Ta2Co2GeSi (I-42d), (102) surface, no spin / r2SCAN / ionization energy 4.46 eV
LaZn3N3 (P6_3/mmc), (10-10) surface / r2SCAN / ionization energy 3.51 eV
Cs4Zr5O12 (R-3m), (0001) surface / r2SCAN+rVV10 / ionization energy 4.16 eV
CaTa2O5(OH)2 (Amm2), (010) surface / r2SCAN+rVV10 / ionization energy 6.38 eV